DFT results

r²SCAN gives an O atom (bonded to 2 In and 1 Ga; 2.74 Å from the defect) at an O vacancy (charge +2; the missing O was bonded to 2 In and 1 Ga; nearest metals In at 2.4 Å, Ga at 2.5 Å, In at 2.6 Å, Ga at 3.2 Å and In at 3.4 Å) in low-density non-crystalline InGaZnO4 (mass density 5.24 g/cm³) (remark: such values missed their lab check; a learned potential made the glass) a NQCC C_Q for ¹⁷O of 4.37 MHz and an EFG asymmetry parameter η of 0.74.

rev-vdW-DF2 gives the elementary step (CH3)3CNH2* → CH3C(CH2)(CH3)NH2* + H* on PF3-covered Mo(110) with 3.6 preadsorbed PF3 per nm² (simulation cell of 1.12 nm² in the surface plane) (remark: this method missed its lab check on clean surfaces' barriers) a reaction barrier measured from the adsorbed reactant of 0.60 eV and a coverage-induced shift of the transition-state energy from its clean-surface value, both relative to the gas phase of -0.42 eV.

r²SCAN+rVV10 predicts that the reaction N-H* + SiMe3(NMe2) → N-SiMe3* + HNMe2 (first ligand exchange) on aminated monoclinic HfO2(001), with 3.8 bridging NH2 and 3.8 bridging OH per nm² (1.06 nm² cell) (remark: this method missed its lab check on barriers) has an E_a (relative to the adsorbed state) of 1.54 eV, a relative energy of the transition state (zero = separated reactants) of 0.82 eV, a backward barrier from the adsorbed products of 1.49 eV and a ΔE‡_overall, largest rise from any state to a subsequent one, desorption step included of 1.54 eV.

r²SCAN+rVV10 predicts that the band of the Si-O stretch of O bonded to Hf and Si (mixed with the Hf-O stretch of O bonded to Hf and Si; motion of the slab's own bonds; one mode per cell) at the reacting site after the step O-Hf(C5H5)(NMe2)2* → O-HfH(C5H5)(NMe2)* + MeN=CH2 (earlier: HfCp(NMe2)3 binds at O-H and loses NMe2 as HNMe2) on α-cristobalite SiO2(101) with 4.9 single silanols per nm² (1.6 nm² cell) (remark: such values missed their lab check in r2SCAN+rVV10; the product may have lower forms) has a harmonic vibrational frequency of 1050 cm-1 and a harmonic frequency ω of the deuterated analog (D for H) of 1046 cm-1.